Calculated properties

At the MS1 level, Co2Ni3Cu2Al7 [Amm2] shows a DOS within ~0.4 eV of E$_F$ of 0.359 states/eV per atom.
According to AM05, Pt2NiZn [I4/mmm] (spins ferromagnetic) has a DOS within ~0.4 eV of E$_F$ of 0.968 states/eV per atom, a spin polarization near E$_F$ of -38.44 % and a maximum local spin moment of 0.663 μB.
According to r2SCAN meta-GGA, HfNb3In2 [P1] (-3% biaxial strain in the (001) plane) has a DOS within ~0.4 eV of E$_F$ of 0.692 states/eV per atom, an energy relative to the unstrained structure of 26.01 meV/atom and an average in-plane stress (tensile positive) of -7.461 GPa.
At the rMS-RPBEl level, orthorhombic Hg1 Mg1 Se4 Sn2 [No. 74] (Imma-ordered, unlike-pair fraction 62%) shows a DOS within ~0.4 eV of E$_F$ of 0.252 states/eV per atom.
At the r2SCAN meta-GGA level, monoclinic Hf5 In2 Rh8 Ti1 [No. 10] (ε$_{biax}$ = -1.2% in the (100) plane) shows a DOS within ~0.4 eV of E$_F$ of 0.672 states/eV per atom, an energy relative to the unstrained structure of 3.974 meV/atom and an average in-plane stress (tensile positive) of -3.121 GPa.
According to r2SCAN meta-GGA, hexagonal Ga1 N2 Ti3 [No. 194] (under 5 GPa) has a DOS within ~0.4 eV of E$_F$ of 0.457 states/eV per atom.
According to r2SCAN meta-GGA, Mo5S6 [P-31c] has a DOS within ~0.4 eV of E$_F$ of 0.628 states/eV per atom.
According to BEEF-vdW, monoclinic Co3 Ga2 Ge1 Sn1 [No. 15] (ferromagnetic configuration) has a DOS within ~0.4 eV of E$_F$ of 0.584 states/eV per atom, a spin polarization near E$_F$ of -5.96 % and a maximum local spin moment of 0.559 μB.